First-principles data

Formula; Space group; Theory; Calculated bandgap [eV]
Na2PbNiF6; C2/m; hybrid DFT (HSE06); 5.52
CsRbNaAs; P-3m1; hybrid DFT (HSE06); 0.86